KAlF4 (space group P4/mbm), neutral Al vacancy, 24-atom cell by PBE+D3 => net spin moment of the cell 3 μB, largest spin moment on one atom 0.724 μB
cristobalite-like boron phosphate, P-site Si, on 1 of 5 sublattice sites by PBEsol => net spin moment of the cell 1 μB, largest spin moment on one atom 0.166 μB
Cd5SSe4 (space group Cm, no. 8), Cd-site Sb (site 2 of 5), on 1 of 15 sublattice sites by PBEsol (remark: doubtful: the moment doesn't fit the electron count, so bands are partly filled on this k-mesh) => net spin moment of the cell 0.556 μB, largest spin moment on one atom 0.130 μB
In2GaAlO6 (space group Cm, no. 8), In-site Cd (4-fold site), on 1 of 6 sublattice sites by PBEsol => net spin moment of the cell 0.993 μB, largest spin moment on one atom 0.244 μB
ZnAl6SnN8 (space group Pm, no. 6), neutral vacant N site (site 4 of 6), supercell of 32 atoms by PBE => net spin moment of the cell 1 μB, largest spin moment on one atom 0.105 μB
Al5BN6 (space group R3, no. 146), neutral B self-interstitial, supercell of 48 atoms by optB86b-vdW => net spin moment of the cell 1 μB, largest spin moment on one atom 0.252 μB
Sn2Si3Ge5 (space group Cm, no. 8), neutral vacant Ge site (site 4 of 5), supercell of 30 atoms by PBE (remark: doubtful) => net spin moment of the cell 0.378 μB, largest spin moment on one atom 0.063 μB
KBiS2 (space group R-3m), neutral Bi vacancy, 28-atom cell by r2SCAN => net spin moment of the cell 3 μB, largest spin moment on one atom 0.159 μB
MoWSe4 (space group P-3m1), Sb substituting for Mo, 25% Sb by optB86b-vdW (remark: doubtful) => net spin moment of the cell 0.002 μB, largest spin moment on one atom 0.001 μB
PZT 50/50 (Pb2ZrTiO6) (space group P4mm, no. 99), Pb-site Bi (site 2 of 2), on 1 of 8 sublattice sites by PBEsol (remark: doubtful: the moment doesn't fit the electron count, so bands are partly filled on this k-mesh) => net spin moment of the cell 0.704 μB, largest spin moment on one atom 0.108 μB
alpha′-CoFe, Fe-site Mn, on 1 of 16 sublattice sites by PBE => net spin moment of the cell 73.78 μB, largest spin moment on one atom 3.111 μB
HfWO5 (space group C2, no. 5), neutral vacant O site (next to 2 W), supercell of 28 atoms by PBEsol (remark: doubtful: the cell isn't fully relaxed) => net spin moment of the cell 0.839 μB, largest spin moment on one atom 0.394 μB
In5GaPAs5 (space group P3m1, no. 156), neutral As-on-In antisite (site 5 of 5), supercell of 36 atoms by r2SCAN (remark: doubtful) => net spin moment of the cell 0.125 μB, largest spin moment on one atom 0.018 μB
Mg6SbAs3 (space group Cm), neutral Mg vacancy (site 1 of 6), 30-atom cell by r2SCAN (remark: doubtful) => net spin moment of the cell 0.331 μB, largest spin moment on one atom 0.028 μB
wurtzite magnesium telluride, Te-site As, on 1 of 18 sublattice sites by HSE03 (remark: doubtful) => net spin moment of the cell 1 μB
gallium(III) phosphide (GaP) (space group R-3m, no. 166), neutral Ga-on-P antisite, supercell of 28 atoms by LDA => net spin moment of the cell 0.001 μB, largest spin moment on one atom 0.000 μB
Mg2CdZnS4 (space group I-42m, no. 121), Zn-site Sb, (001)-oriented, in-plane biaxial strain of +1.2%, 1 of 4 sites doped by LDA (remark: doubtful: the moment doesn't fit the electron count, so bands are partly filled on this k-mesh) => net spin moment of the cell 0.773 μB, largest spin moment on one atom 0.358 μB
yttrium orthoaluminate (YAlO3) (space group R-3c, no. 167), Al-site Cd, Cd doping level: 12.5% by PBEsol => net spin moment of the cell 0.999 μB, largest spin moment on one atom 0.112 μB
calcite-type AlBO3 (space group R-3c), Zn substituting for B, 1 in 8 by r2SCAN => net spin moment of the cell 1 μB, largest spin moment on one atom 0.183 μB
A15 Cr3Pt, neutral Cr-on-Pt antisite, supercell of 32 atoms by AM05 (remark: doubtful) => net spin moment of the cell 0.009 μB
silicon dioxide (SiO2) (space group P2_13, no. 198), neutral vacant Si site (site 1 of 2), supercell of 24 atoms by PBEsol => net spin moment of the cell 4 μB, largest spin moment on one atom 0.505 μB
Ga2SeS (space group P-6m2), Si substituting for Ga (next to 1 Ga and 3 Se), 1 in 16 by PBE+D3(BJ) (remark: doubtful) => net spin moment of the cell 0.088 μB, largest spin moment on one atom 0.007 μB
Sc5In2N7 (space group C2/m, no. 12), neutral vacant Sc site (site 2 of 3), supercell of 42 atoms by PBEsol (remark: doubtful) => net spin moment of the cell 0.331 μB, largest spin moment on one atom 0.023 μB
hexagonal pentavanadium trisilicide, vanadium-site W (8-fold site), on 1 of 20 sublattice sites by PBE (remark: doubtful) => net spin moment of the cell 0.946 μB